Calculated properties

## Ta3Mo (Immm), (110) surface
r²SCAN results
surface energy: 3.04 J/m^2

## Cu2Al(11-20) (P6_3/mmc, no. 194)
r²SCAN results
surface energy: 1.40 J/m^2

## Zn3BeS4 (I-42m), (102) surface
r²SCAN results
surface energy: 0.57 J/m^2

## Rb2Pb2Pt2O7 (P-1), (010) surface
r²SCAN results
surface energy: 0.33 J/m^2